Calculated properties

r²SCAN run on CuInSeS (I2₁2₁2₁) (remark: may be too low, without LO-TO splitting) finished: frequency of the highest phonon mode = 312 cm-1